Relaxed structures from a DFT study of Ca on Ga's site in GaAlSb2 (P-4m2)

They can include metastable forms and reference structures, such as a clean host or a free molecule. Learned potentials proposed many of the starting structures, and made any amorphous part.

A periodic cell (Al12CaGa11Sb24, charge -1), relaxed in r2SCAN+rVV10:
48
Lattice="-4.3383 -8.6766 -6.1288 4.3383 -8.6766 6.1288 -8.6766 4.3383 6.1288" pbc="T T T"
Ca -4.321 -8.646 -6.094
Al -2.143 -10.905 -3.008
Al -6.539 -6.45 -3.009
Al -2.132 -6.409 -2.99
Sb -2.134 -8.657 -1.58
Sb -2.168 -13.081 -1.516
Sb -6.49 -8.673 -1.537
Sb -6.483 -4.301 -1.466
Sb -2.118 -4.264 -1.469
Ga -4.288 -8.651 -0.053
Ga -0.03 -13.026 0.002
Ga -8.656 -8.687 -0.003
Ga -8.641 -4.313 0.021
Ga -4.298 -4.326 0.017
Sb -0.042 -10.843 1.44
Sb -4.306 -10.814 1.453
Sb -8.684 -6.513 1.519
Sb -4.343 -6.511 1.513
Sb -0.039 -6.514 1.458
Sb -4.328 -2.157 1.527
Sb -8.693 -2.142 1.536
Sb 0.015 -14.946 1.744
Sb 0.003 -2.37 1.72
Al -2.171 -10.856 3.05
Al 2.093 -10.882 2.993
Al -6.452 -10.831 2.999
Al 2.099 -6.518 3.005
Al -6.516 -6.517 3.062
Al -2.176 -6.513 3.059
Al -6.505 -2.156 3.059
Al -2.194 -2.225 3.13
Sb -6.282 -13.012 4.428
Sb 1.99 -8.71 4.42
Sb -6.542 -8.694 4.59
Sb -2.223 -8.689 4.585
Sb -6.506 -4.336 4.59
Sb -6.489 0.01 4.6
Sb -2.227 -4.383 4.653
Ga -4.377 -8.675 6.111
Ga -0.031 -8.707 6.059
Ga -8.681 -4.331 6.104
Ga -0.01 -4.348 6.118
Ga -4.375 -4.373 6.177
Ga -8.642 0.01 6.152
Sb 0.036 -6.552 7.592
Sb -4.351 -6.545 7.677
Sb -4.35 -2.175 7.66
Al -2.107 -6.527 9.14

A periodic cell (Al12CaGa11Sb24, charge +1), relaxed in r2SCAN+rVV10 with forces of up to 0.10 eV/Å left:
48
Lattice="-4.3383 -8.6766 -6.1288 4.3383 -8.6766 6.1288 -8.6766 4.3383 6.1288" pbc="T T T"
Ca -4.366 -8.582 -5.384
Al -6.59 -6.427 -3.04
Sb -6.477 -8.681 -1.585
Sb -2.181 -8.686 -1.599
Sb -2.183 -13.085 -1.521
Sb -6.543 -4.27 -1.477
Sb -2.134 -4.274 -1.494
Ga -4.324 -8.688 -0.048
Ga -8.737 -4.332 -0.037
Ga -4.328 -4.336 -0.028
Sb -4.351 -10.849 1.482
Sb 0.007 -10.794 1.486
Sb 0.013 -6.585 1.499
Sb -8.674 -6.522 1.478
Sb -4.33 -6.514 1.464
Sb -8.678 -2.161 1.5
Sb -4.335 -2.152 1.459
Sb -0.001 -2.684 1.742
Sb 0.005 -14.517 1.862
Al -6.496 -10.916 3.047
Al -2.18 -10.85 3.009
Al -6.496 -6.511 2.996
Al -2.176 -6.508 3.012
Al -6.488 -2.171 2.998
Al -10.8 -6.593 3.068
Al -2.227 -2.242 3.067
Al -10.773 -2.09 3.101
Sb -6.461 -8.682 4.523
Sb -6.493 -4.344 4.544
Sb -6.456 -0.009 4.535
Sb -6.585 -13.016 4.649
Sb -2.201 -8.68 4.556
Sb 2.218 -8.692 4.638
Sb -2.214 -4.394 4.631
Ga -0.006 -8.667 6.01
Ga -8.643 -8.575 5.965
Ga -8.662 -4.338 6.029
Ga -8.611 -0.128 6.017
Ga -4.341 -8.679 6.098
Ga -4.375 -4.362 6.136
Ga -0.018 -4.35 6.109
Ga -4.321 -0.023 6.09
Sb -4.343 -6.534 7.644
Sb -0.03 -6.53 7.619
Sb -4.329 -2.184 7.633
Al -6.506 -6.465 9.17
Al -2.172 -6.453 9.19
Al -6.499 -2.239 9.168

A periodic cell (Al12CaGa11Sb24, charge +1, atomic moments summing to 1 μB), relaxed in r2SCAN+rVV10:
48
Lattice="-4.3383 -8.6766 -6.1288 4.3383 -8.6766 6.1288 -8.6766 4.3383 6.1288" pbc="T T T"
Al -2.176 -10.914 -3.069
Al -6.663 -6.574 -3.01
Sb -2.155 -8.712 -1.556
Sb -2.19 -13.083 -1.525
Sb -6.5 -8.765 -1.533
Sb -6.487 -4.361 -1.515
Sb -2.092 -4.294 -1.454
Ga -4.316 -8.681 -0.043
Ga -8.688 -4.376 -0.024
Ga -4.307 -4.376 -0.007
Ca 0.132 -16.814 0.28
Sb -4.334 -10.859 1.472
Sb -0.01 -10.731 1.485
Sb -8.685 -6.561 1.501
Sb -4.348 -6.55 1.518
Sb -0.013 -6.471 1.505
Sb -8.688 -2.198 1.493
Sb -4.341 -2.201 1.491
Sb 0.011 -2.209 1.567
Sb -0.04 -14.439 2.084
Al -6.491 -10.891 3.005
Al -2.184 -10.877 3.026
Al 2.146 -10.858 3.032
Al 2.127 -6.579 3.048
Al -6.528 -6.544 3.043
Al -2.178 -6.544 3.043
Al -2.167 -2.256 3.039
Al -6.505 -2.204 3.024
Al -10.75 -2.131 3.16
Sb -6.367 -13.091 4.455
Sb -6.519 -8.734 4.584
Sb -2.212 -8.725 4.575
Sb 2.155 -8.735 4.572
Sb -6.512 -4.366 4.576
Sb -2.206 -4.4 4.611
Sb -6.486 -0.046 4.577
Ga -0.007 -8.745 6.018
Ga -4.36 -8.696 6.103
Ga -8.702 -8.546 6.072
Ga -4.364 -4.371 6.122
Ga -0.025 -4.361 6.103
Ga -8.672 -4.248 6.087
Ga -4.333 -0.053 6.108
Ga -8.6 0.052 6.146
Sb -4.359 -6.554 7.635
Sb -0.018 -6.587 7.556
Sb -4.364 -2.216 7.656
Al -2.151 -6.579 9.117

A periodic cell (Al12CaGa11Sb24, atomic moments summing to 0.5 μB), relaxed in r2SCAN+rVV10:
48
Lattice="-4.3383 -8.6766 -6.1288 4.3383 -8.6766 6.1288 -8.6766 4.3383 6.1288" pbc="T T T"
Ca -4.349 -8.461 -5.72
Al -6.6 -6.466 -3.008
Sb -6.495 -8.701 -1.556
Sb -2.149 -8.691 -1.57
Sb -2.175 -13.092 -1.524
Sb -6.532 -4.294 -1.473
Sb -2.119 -4.277 -1.465
Ga -4.312 -8.67 -0.053
Ga -8.711 -4.327 -0.015
Ga -4.325 -4.337 -0.009
Sb -4.327 -10.841 1.451
Sb -0.007 -10.814 1.464
Sb -8.687 -6.521 1.495
Sb -4.339 -6.517 1.489
Sb -0.009 -6.534 1.483
Sb -8.682 -2.157 1.51
Sb -4.331 -2.159 1.492
Sb 0.011 -2.449 1.704
Sb 0.013 -14.59 1.927
Al -6.468 -10.887 3.01
Al -2.178 -10.87 3.015
Al -6.512 -6.518 3.024
Al -2.176 -6.523 3.033
Al -6.496 -2.17 3.028
Al -10.81 -6.587 3.098
Al -2.201 -2.248 3.09
Al -10.753 -2.102 3.149
Sb -6.461 -13.027 4.528
Sb -6.494 -8.7 4.545
Sb 2.123 -8.715 4.522
Sb -2.203 -8.703 4.556
Sb -2.22 -4.398 4.632
Sb -6.504 -4.346 4.563
Sb -6.479 -0.005 4.567
Ga -0.01 -8.704 6.022
Ga -8.668 -8.618 6.032
Ga -4.35 -8.685 6.093
Ga -4.376 -4.373 6.146
Ga -0.015 -4.362 6.106
Ga -8.663 -4.322 6.084
Ga -8.619 -0.035 6.108
Ga -4.33 -0.023 6.11
Sb -0.004 -6.555 7.595
Sb -4.349 -6.548 7.645
Sb -4.337 -2.188 7.638
Al -6.536 -6.526 9.146
Al -6.533 -2.222 9.147
Al -2.147 -6.506 9.156

A periodic cell (Al12CaGa11Sb24, atomic moments summing to 0.5 μB), relaxed in r2SCAN+rVV10 with forces of up to 0.12 eV/Å left:
48
Lattice="-4.3383 -8.6766 -6.1288 4.3383 -8.6766 6.1288 -8.6766 4.3383 6.1288" pbc="T T T"
Ca -4.405 -8.666 -5.816
Al -6.564 -6.46 -3.015
Sb -2.146 -8.679 -1.571
Sb -2.181 -13.098 -1.521
Sb -6.483 -8.69 -1.545
Sb -6.507 -4.304 -1.465
Sb -2.131 -4.276 -1.48
Ga -4.299 -8.678 -0.043
Ga -8.685 -4.332 -0.009
Ga -4.31 -4.343 0.003
Sb -0.028 -10.862 1.448
Sb -4.323 -10.841 1.474
Sb -8.67 -6.525 1.504
Sb -4.338 -6.524 1.501
Sb -0.027 -6.549 1.464
Sb -8.676 -2.161 1.52
Sb -4.33 -2.163 1.499
Sb 0.021 -14.798 1.812
Sb 0.008 -2.557 1.78
Al -6.467 -10.886 3.028
Al -2.17 -10.873 3.035
Al 2.116 -10.872 2.993
Al -6.506 -6.524 3.045
Al -2.174 -6.522 3.044
Al 2.12 -6.542 3
Al -6.493 -2.175 3.041
Al -10.789 -6.577 3.109
Al -2.218 -2.245 3.119
Al -10.771 -2.097 3.132
Sb -6.444 -13.021 4.547
Sb 2.068 -8.711 4.475
Sb -6.511 -8.706 4.567
Sb -2.218 -8.7 4.576
Sb -6.498 -4.351 4.584
Sb -6.461 -0.005 4.575
Sb -2.228 -4.404 4.656
Ga -0.022 -8.704 6.033
Ga -8.687 -8.677 6.054
Ga -4.365 -8.686 6.106
Ga -8.67 -4.359 6.084
Ga -0.015 -4.354 6.114
Ga -8.627 -0.056 6.076
Ga -4.311 -0.031 6.122
Ga -4.376 -4.388 6.175
Sb 0.012 -6.553 7.598
Sb -4.34 -6.56 7.676
Sb -4.338 -2.193 7.658
Al -2.122 -6.497 9.167

A periodic cell (Al12CaGa11Sb24, atomic moments summing to 0.5 μB), relaxed in r2SCAN+rVV10 with forces of up to 0.13 eV/Å left:
48
Lattice="-4.3383 -8.6766 -6.1288 4.3383 -8.6766 6.1288 -8.6766 4.3383 6.1288" pbc="T T T"
Al -6.569 -6.442 -3.054
Sb -6.512 -8.659 -1.564
Sb -2.153 -8.653 -1.607
Sb -2.145 -13.085 -1.505
Sb -6.492 -4.291 -1.509
Sb -2.143 -4.287 -1.494
Ga -4.309 -8.653 -0.089
Ga -8.687 -4.322 -0.081
Ga -4.319 -4.33 -0.01
Ca -12.686 -4.503 0.417
Sb -4.309 -10.811 1.418
Sb 0.014 -10.821 1.491
Sb 0.01 -6.58 1.501
Sb -8.719 -6.506 1.458
Sb -4.35 -6.513 1.475
Sb -8.721 -2.159 1.47
Sb -4.372 -2.149 1.476
Sb -0.023 -14.872 1.7
Sb -0.062 -2.711 1.876
Al -6.468 -10.81 2.94
Al -2.174 -10.847 3.005
Al -6.537 -6.5 3
Al -2.185 -6.511 3.019
Al -6.544 -2.166 3.002
Al -10.812 -6.582 3.11
Al -2.303 -2.219 3.129
Al -10.831 -2.068 3.076
Sb -6.359 -12.997 4.356
Sb -6.51 -8.674 4.531
Sb -2.169 -8.685 4.55
Sb -6.521 -4.337 4.548
Sb -6.494 0.008 4.536
Sb 2.273 -8.712 4.629
Sb -2.241 -4.4 4.642
Ga 0.049 -8.7 5.997
Ga -4.343 -8.681 6.058
Ga -8.648 -8.624 6.084
Ga -8.677 -4.359 6.073
Ga -4.397 -4.385 6.144
Ga -0.014 -4.348 6.092
Ga -8.639 -0.098 6.067
Ga -4.35 -0.019 6.089
Sb -4.361 -6.561 7.63
Sb 0.023 -6.559 7.556
Sb -4.359 -2.182 7.616
Al -2.127 -6.519 9.079
Al -6.51 -6.477 9.18
Al -6.505 -2.24 9.194

A periodic cell (Al12CaGa11Sb24, charge -1), relaxed in r2SCAN+rVV10:
48
Lattice="-4.3383 -8.6766 -6.1288 4.3383 -8.6766 6.1288 -8.6766 4.3383 6.1288" pbc="T T T"
Al -2.126 -10.862 -2.993
Al -6.543 -6.41 -2.998
Al -2.124 -6.367 -2.958
Sb -2.14 -8.618 -1.556
Sb -2.159 -13.04 -1.502
Sb -6.495 -8.644 -1.541
Sb -6.504 -4.265 -1.453
Sb -2.116 -4.217 -1.455
Ca -0.015 -17.225 0.045
Ga -0.035 -12.951 0.031
Ga -8.655 -8.659 0.006
Ga -4.307 -8.627 -0.042
Ga -0.006 -8.609 0
Ga -8.655 -4.281 0.044
Ga -4.31 -4.299 0.013
Sb -4.32 -10.79 1.459
Sb -0.043 -10.778 1.463
Sb -8.671 -6.485 1.532
Sb -4.338 -6.482 1.516
Sb -0.033 -6.45 1.471
Sb -4.322 -2.133 1.529
Sb -8.694 -2.113 1.559
Sb 0.033 -2.301 1.713
Sb 0.024 -14.863 1.778
Al -6.456 -10.817 3.023
Al 2.101 -10.841 3.001
Al 2.11 -6.479 3.014
Al -2.186 -10.82 3.058
Al -6.503 -6.493 3.076
Al -2.176 -6.488 3.065
Al -2.171 -2.192 3.116
Al -6.494 -2.13 3.068
Sb -6.29 -13.002 4.444
Sb 1.962 -8.673 4.415
Sb -6.552 -8.67 4.606
Sb -2.247 -8.661 4.602
Sb -6.511 -4.309 4.601
Sb -2.221 -4.35 4.645
Sb -6.486 0.04 4.606
Ga -4.397 -8.652 6.133
Ga -0.05 -8.684 6.065
Ga -0.011 -4.33 6.119
Ga -4.37 -4.337 6.17
Ga -8.641 0.073 6.163
Sb 0.037 -6.53 7.596
Sb -4.352 -6.507 7.675
Sb -4.341 -2.149 7.665
Al -2.109 -6.5 9.142

A periodic cell (Al12CaGa11Sb24, charge -1), relaxed in r2SCAN+rVV10 with forces of up to 0.12 eV/Å left:
48
Lattice="-4.3383 -8.6766 -6.1288 4.3383 -8.6766 6.1288 -8.6766 4.3383 6.1288" pbc="T T T"
Al -2.134 -10.887 -3.014
Al -6.502 -6.449 -3.034
Sb -2.123 -8.642 -1.579
Sb -2.146 -13.06 -1.524
Sb -6.481 -8.656 -1.541
Sb -6.452 -4.296 -1.488
Sb -2.095 -4.266 -1.486
Ga -4.279 -8.634 -0.056
Ga -0.009 -12.991 -0.003
Ga -8.655 -8.664 -0.011
Ca -12.901 -4.31 0.007
Ga -8.612 -4.3 -0.011
Ga -4.272 -4.315 0.005
Sb -4.285 -10.801 1.436
Sb -0.005 -10.821 1.447
Sb -8.676 -6.49 1.504
Sb -4.326 -6.496 1.506
Sb -0.011 -6.493 1.467
Sb -8.677 -2.14 1.515
Sb -4.317 -2.145 1.512
Sb 0.038 -14.935 1.709
Sb 0.009 -2.358 1.724
Al -6.432 -10.819 2.975
Al -2.15 -10.843 3.035
Al -6.506 -6.505 3.049
Al -6.495 -2.149 3.047
Al -2.161 -6.501 3.052
Al -2.187 -2.201 3.12
Al -10.796 -2.071 3.117
Sb -6.203 -13.01 4.353
Sb 2.03 -8.699 4.435
Sb -6.528 -8.686 4.572
Sb -2.21 -8.68 4.574
Sb -2.217 -4.366 4.637
Sb -6.504 -4.327 4.579
Sb -6.481 0.022 4.585
Ga -0.014 -8.699 6.041
Ga -4.366 -8.672 6.099
Ga -8.669 -4.31 6.113
Ga 0 -4.346 6.103
Ga -4.367 -4.352 6.156
Ga -8.632 0.026 6.153
Sb 0.064 -6.553 7.573
Sb -4.333 -6.53 7.65
Sb -4.331 -2.16 7.641
Al -6.541 -6.523 9.127
Al -2.085 -6.531 9.105
Al -6.543 -2.174 9.141

A periodic cell (Al12CaGa11Sb24, charge -1), relaxed in r2SCAN+rVV10:
48
Lattice="-4.3383 -8.6766 -6.1288 4.3383 -8.6766 6.1288 -8.6766 4.3383 6.1288" pbc="T T T"
Al -2.149 -10.923 -3.009
Al -6.582 -6.485 -3
Al -2.095 -6.434 -2.959
Sb -2.136 -8.683 -1.562
Sb -2.168 -13.105 -1.527
Sb -6.503 -8.715 -1.548
Sb -6.535 -4.331 -1.463
Sb -2.1 -4.287 -1.445
Ga -4.309 -8.669 -0.053
Ga -8.689 -4.322 0.021
Ga -4.322 -4.342 -0.005
Ca 0.008 -17.031 0.17
Sb -4.313 -10.842 1.446
Sb -0.018 -10.79 1.434
Sb -8.694 -6.526 1.516
Sb -4.345 -6.524 1.503
Sb -0.022 -6.465 1.477
Sb -8.694 -2.156 1.532
Sb -4.328 -2.172 1.509
Sb 0.026 -2.245 1.665
Sb 0.015 -14.67 1.921
Al -6.453 -10.884 3.002
Al -2.167 -10.9 3.026
Al 2.116 -10.917 2.994
Al 2.12 -6.569 3.018
Al -6.519 -6.535 3.047
Al -2.176 -6.544 3.046
Al -6.5 -2.174 3.048
Al -2.172 -2.25 3.091
Sb -6.359 -13.058 4.456
Sb 2.054 -8.755 4.451
Sb -6.522 -8.72 4.567
Sb -2.214 -8.73 4.559
Sb -6.511 -4.353 4.575
Sb -2.213 -4.404 4.622
Sb -6.499 -0.01 4.596
Ga -0.019 -8.727 6.032
Ga -4.36 -8.694 6.099
Ga -8.689 -8.621 6.094
Ga -4.369 -4.372 6.147
Ga -0.01 -4.37 6.108
Ga -8.674 -4.273 6.112
Ga -4.33 -0.022 6.121
Ga -8.629 0.074 6.183
Sb -4.35 -6.551 7.643
Sb 0.02 -6.574 7.58
Sb -4.342 -2.191 7.647
Al -2.124 -6.553 9.134

A periodic cell (Al24CaGa23Sb48, atomic moments summing to 0.5 μB), relaxed in r2SCAN+rVV10:
96
Lattice="8.6766 0 -12.2576 4.3383 13.0149 -6.1288 8.6766 4.3383 12.2576" pbc="T T T"
Al 10.833 6.522 -15.302
Sb 10.865 13.019 -13.802
Sb 15.168 13.005 -13.804
Sb 10.823 8.66 -13.728
Ga 13.014 13.015 -12.257
Ga 8.659 8.74 -12.226
Ga 13.017 8.676 -12.244
Ca 8.617 0.147 -11.873
Sb 17.348 15.157 -10.75
Sb 13.024 6.508 -10.715
Sb 8.689 6.574 -10.733
Sb 13.032 10.849 -10.728
Sb 8.697 10.89 -10.731
Sb 8.694 2.706 -10.402
Al 6.519 6.499 -9.19
Al 10.851 6.497 -9.178
Al 15.198 10.842 -9.183
Al 6.534 10.872 -9.194
Al 10.859 10.855 -9.193
Al 15.193 15.177 -9.19
Al 6.464 2.249 -9.122
Al 10.916 2.234 -9.119
Sb 6.532 8.676 -7.666
Sb 10.838 8.684 -7.658
Sb 6.577 13.005 -7.672
Sb 6.457 4.386 -7.569
Sb 10.906 4.377 -7.565
Sb 15.19 8.675 -7.642
Sb 10.898 13.015 -7.64
Sb 15.209 13.014 -7.64
Ga 8.709 13.011 -6.167
Ga 4.359 0.018 -6.137
Ga 8.677 4.341 -6.117
Ga 4.313 4.354 -6.071
Ga 13.051 4.373 -6.051
Ga 8.679 8.675 -6.12
Ga 13.003 8.692 -6.145
Ga 13.045 13.02 -6.118
Ga 17.375 13.012 -6.123
Sb 4.363 2.168 -4.606
Sb 8.687 2.169 -4.603
Sb 4.328 6.487 -4.553
Sb 8.679 6.513 -4.591
Sb 13.016 6.567 -4.583
Sb 17.357 10.845 -4.6
Sb 8.692 10.851 -4.605
Sb 13.02 10.853 -4.603
Sb 13.018 15.192 -4.592
Sb 17.357 15.193 -4.617
Sb 4.356 10.501 -4.416
Al 2.203 2.132 -3.073
Al 6.518 2.164 -3.058
Al 15.175 6.498 -3.064
Al 10.852 10.841 -3.058
Al 15.186 10.848 -3.061
Al 15.195 15.186 -3.064
Al 6.514 6.507 -3.045
Al 10.845 6.51 -3.049
Al 6.548 10.782 -3.019
Al 19.497 15.146 -3.036
Sb 15.083 4.316 -1.607
Sb 2.189 4.323 -1.542
Sb 6.486 4.33 -1.51
Sb 10.791 4.335 -1.52
Sb 6.551 8.64 -1.453
Sb 10.858 8.677 -1.505
Sb 15.179 8.676 -1.529
Sb 10.854 13.012 -1.516
Sb 15.188 13.021 -1.517
Ga 12.982 4.332 -0.056
Ga 17.364 8.817 -0.068
Ga 4.325 4.341 0.017
Ga 8.644 4.338 0.008
Ga 13.025 8.68 0.017
Ga 8.66 13.001 -0.027
Ga 13.022 13.022 0.011
Ga 8.714 8.656 0.051
Sb 4.354 2.16 1.523
Sb 13.029 6.493 1.511
Sb 8.688 10.852 1.53
Sb 13.025 10.853 1.532
Sb 13.027 15.187 1.536
Sb 8.697 6.492 1.559
Al 10.828 15.172 3.041
Al 6.509 2.173 3.079
Al 6.516 6.498 3.085
Al 10.878 6.497 3.079
Al 10.853 10.839 3.072
Sb 6.515 4.338 4.635
Sb 10.864 4.335 4.615
Sb 10.851 8.673 4.619
Sb 10.857 13.009 4.603
Ga 8.693 4.337 6.142
Ga 8.683 8.667 6.14
Ga 13.03 12.911 6.093
Sb 8.687 6.505 7.67

A periodic cell (Al24CaGa23Sb48, charge -1), relaxed in r2SCAN+rVV10:
96
Lattice="8.6766 0 -12.2576 4.3383 13.0149 -6.1288 8.6766 4.3383 12.2576" pbc="T T T"
Al 10.838 6.502 -15.309
Al 10.846 10.796 -15.288
Sb 10.851 13.018 -13.799
Sb 15.16 13.009 -13.817
Sb 10.823 8.65 -13.748
Ga 8.678 8.707 -12.255
Ga 13.013 13.024 -12.269
Ga 8.68 4.445 -12.228
Ga 13.009 8.683 -12.246
Sb 8.702 10.867 -10.771
Sb 17.327 15.154 -10.78
Sb 13.011 6.516 -10.722
Sb 8.672 6.595 -10.715
Sb 13.021 10.865 -10.73
Sb 8.687 2.47 -10.532
Al 6.507 6.524 -9.184
Al 10.844 6.519 -9.181
Al 6.561 10.847 -9.229
Al 10.845 10.877 -9.203
Al 15.196 10.853 -9.198
Al 6.494 2.228 -9.144
Al 10.87 2.242 -9.127
Sb 6.735 13.019 -7.789
Sb 10.821 8.711 -7.672
Sb 15.184 8.69 -7.652
Sb 15.22 13.023 -7.654
Sb 6.473 4.385 -7.616
Sb 10.89 4.39 -7.581
Sb 6.496 8.696 -7.649
Sb 10.924 13.034 -7.64
Ga 12.988 8.719 -6.171
Ga 4.354 0.018 -6.139
Ga 4.331 4.363 -6.114
Ga 8.668 4.358 -6.124
Ga 13.04 4.383 -6.069
Ga 4.336 8.616 -6.106
Ga 8.666 8.701 -6.131
Ga 8.755 13.026 -6.144
Ga 13.071 13.035 -6.123
Ga 17.379 13.02 -6.129
Sb 4.365 2.2 -4.643
Sb 8.671 2.182 -4.608
Sb 4.323 6.479 -4.578
Sb 8.665 6.535 -4.599
Sb 12.99 6.597 -4.617
Sb 17.356 10.85 -4.608
Sb 8.675 10.866 -4.599
Sb 13.021 10.864 -4.61
Sb 13.014 15.204 -4.593
Sb 17.365 15.193 -4.606
Sb 4.345 10.639 -4.464
Al 2.224 2.173 -3.1
Al 6.505 2.178 -3.063
Al 10.843 2.173 -3.074
Al 10.833 6.521 -3.058
Al 15.139 6.534 -3.095
Al 10.849 10.845 -3.067
Al 15.187 10.835 -3.064
Al 15.195 15.186 -3.07
Al 6.499 6.521 -3.05
Al 6.516 10.786 -3.028
Sb 14.919 4.333 -1.702
Sb 2.149 4.331 -1.523
Sb 6.461 4.348 -1.518
Sb 10.762 4.344 -1.525
Sb 6.542 8.658 -1.457
Sb 10.848 8.686 -1.503
Sb 15.199 8.68 -1.507
Sb 10.844 13.014 -1.521
Sb 15.188 13.016 -1.528
Ga 4.302 4.343 0.008
Ga 8.618 4.342 -0.001
Ga 12.924 4.338 -0.023
Ca 17.32 4.409 0.013
Ga 8.699 8.654 0.049
Ga 13.025 8.678 0.008
Ga 8.639 12.999 -0.044
Ga 13.02 13.025 -0.001
Sb 4.332 2.179 1.534
Sb 13.025 6.508 1.524
Sb 8.685 10.86 1.521
Sb 13.018 10.858 1.526
Sb 13.023 15.191 1.533
Sb 8.683 6.491 1.557
Al 10.798 15.157 3.01
Al 6.502 2.175 3.073
Al 6.504 6.508 3.078
Al 10.864 6.497 3.071
Al 10.849 10.852 3.068
Sb 6.508 4.346 4.627
Sb 10.854 4.337 4.612
Sb 10.847 8.68 4.606
Sb 10.862 13.02 4.605
Ga 8.685 4.341 6.137
Ga 8.679 8.667 6.133
Sb 8.679 6.51 7.672

A periodic cell (Al24CaGa23Sb48, charge -1), relaxed in r2SCAN+rVV10:
96
Lattice="8.6766 0 -12.2576 4.3383 13.0149 -6.1288 8.6766 4.3383 12.2576" pbc="T T T"
Al 10.842 10.786 -15.279
Sb 10.833 8.631 -13.754
Sb 10.856 13.012 -13.798
Sb 15.173 13.005 -13.82
Ga 8.686 8.678 -12.265
Ga 13.022 8.673 -12.254
Ga 13.024 13.018 -12.274
Ga 8.681 4.421 -12.231
Sb 8.717 10.838 -10.784
Sb 17.343 15.152 -10.778
Sb 13.022 6.508 -10.729
Sb 8.679 6.573 -10.718
Sb 13.03 10.856 -10.738
Sb 8.688 2.42 -10.566
Al 6.504 2.214 -9.156
Al 6.515 6.518 -9.19
Al 10.854 6.51 -9.187
Al 6.576 10.83 -9.245
Al 15.203 10.846 -9.202
Al 10.856 10.863 -9.207
Al 15.196 15.182 -9.204
Al 10.867 2.231 -9.142
Sb 6.789 13.018 -7.836
Sb 6.507 8.69 -7.651
Sb 10.834 8.699 -7.674
Sb 15.191 8.682 -7.658
Sb 15.23 13.016 -7.657
Sb 6.498 4.374 -7.634
Sb 10.898 4.378 -7.594
Sb 10.94 13.024 -7.647
Ga 13 8.706 -6.169
Ga 4.36 0.003 -6.137
Ga 4.354 4.347 -6.139
Ga 8.685 4.35 -6.129
Ga 13.048 4.369 -6.082
Ga 4.349 8.604 -6.105
Ga 8.678 8.69 -6.135
Ga 8.774 13.021 -6.147
Ga 13.082 13.023 -6.128
Ga 17.388 13.014 -6.133
Sb 4.382 2.196 -4.656
Sb 8.686 2.175 -4.612
Sb 4.337 6.457 -4.592
Sb 8.679 6.525 -4.603
Sb 13.005 6.579 -4.621
Sb 17.363 10.844 -4.612
Sb 8.677 10.857 -4.606
Sb 13.027 10.854 -4.612
Sb 13.023 15.191 -4.597
Sb 17.371 15.185 -4.605
Sb 4.345 10.611 -4.444
Al 2.238 2.184 -3.119
Al 6.519 2.169 -3.07
Al 2.174 6.488 -3.062
Al 6.51 6.509 -3.058
Al 10.847 6.51 -3.062
Al 15.152 6.52 -3.095
Al 10.851 10.837 -3.074
Al 15.193 10.827 -3.068
Al 10.847 15.18 -3.063
Al 15.201 15.177 -3.07
Al 6.525 10.776 -3.025
Sb 14.961 4.331 -1.678
Sb 2.157 4.325 -1.522
Sb 6.479 4.338 -1.524
Sb 10.784 4.336 -1.524
Sb 6.557 8.644 -1.461
Sb 10.853 8.678 -1.511
Sb 15.203 8.671 -1.514
Sb 10.848 13.006 -1.528
Sb 15.191 13.005 -1.531
Ca 0.045 0.009 -0.007
Ga 4.32 4.334 0
Ga 8.636 4.331 -0.004
Ga 12.949 4.331 -0.022
Ga 8.71 8.644 0.048
Ga 13.03 8.672 0.001
Ga 8.651 12.996 -0.042
Ga 13.022 13.019 -0.006
Sb 4.338 2.173 1.529
Sb 13.03 6.503 1.521
Sb 8.693 10.853 1.518
Sb 13.025 10.851 1.52
Sb 13.03 15.185 1.529
Sb 8.694 6.48 1.555
Al 10.812 15.16 3.017
Al 6.513 6.499 3.073
Al 10.872 6.49 3.07
Al 10.857 10.848 3.065
Sb 6.518 4.336 4.618
Sb 10.863 4.328 4.61
Sb 10.855 8.674 4.601
Sb 10.874 13.015 4.604
Ga 8.693 4.335 6.132
Ga 8.685 8.664 6.127
Sb 8.688 6.506 7.663

A periodic cell (Al12CaGa11Sb24, charge -1), relaxed in r2SCAN+rVV10 with forces of up to 0.14 eV/Å left:
48
Lattice="-4.3383 -8.6766 -6.1288 4.3383 -8.6766 6.1288 -8.6766 4.3383 6.1288" pbc="T T T"
Al -2.187 -10.905 -3.003
Al -6.572 -6.438 -3.011
Al -2.175 -6.39 -3.013
Sb -2.142 -8.639 -1.591
Sb -2.157 -13.065 -1.496
Sb -6.519 -8.654 -1.537
Sb -6.473 -4.289 -1.474
Sb -2.125 -4.276 -1.458
Ga -4.299 -8.623 -0.076
Ga -0.014 -12.992 0.03
Ga -8.652 -4.302 -0.021
Ga -4.304 -4.322 0.025
Ca -12.632 -4.36 0.116
Ga 0.019 -4.375 0.058
Sb -4.296 -10.778 1.42
Sb -0.008 -10.822 1.494
Sb -0.009 -6.555 1.506
Sb -8.734 -6.495 1.499
Sb -4.354 -6.505 1.516
Sb -8.73 -2.137 1.507
Sb -4.362 -2.142 1.516
Sb -0.035 -14.95 1.721
Sb -0.064 -2.424 1.76
Al -6.458 -10.764 2.936
Al -2.179 -10.841 3.041
Al -6.549 -6.5 3.04
Al -6.546 -2.141 3.041
Al 2.134 -10.839 3.056
Al -2.181 -6.506 3.056
Al 2.142 -6.545 3.066
Al -2.26 -2.211 3.149
Sb -6.154 -12.993 4.231
Sb -6.542 -8.673 4.579
Sb -2.169 -8.681 4.577
Sb 2.21 -8.701 4.555
Sb -6.526 -4.325 4.57
Sb -6.525 0.021 4.596
Sb -2.238 -4.376 4.655
Ga 0.059 -8.704 6.027
Ga -4.35 -8.675 6.079
Ga -8.687 -4.345 6.107
Ga -0.017 -4.342 6.121
Ga -4.349 0.002 6.114
Ga -4.394 -4.369 6.159
Sb 0.033 -6.566 7.569
Sb -4.376 -6.547 7.644
Sb -4.364 -2.164 7.635
Al -2.129 -6.56 9.079
